Simulation summary

formula	space group	method	result
RaMgCr2O8	P-3m1	r2SCAN meta-GGA	electron band mass 5.70 m₀
Y2NbCo2	Immm	r2SCAN meta-GGA	bulk modulus K 92 GPa
Y2Rh3Sb	P63/mmc	r2SCAN meta-GGA	E_f -0.91 eV/atom
MgP4O11	Cmce	r2SCAN meta-GGA	electron band mass 0.57 m₀